Cs2MgAs2 (Ibam, orthorhombic) by r²SCAN+rVV10 => mean atomic volume 41 Å^3/atom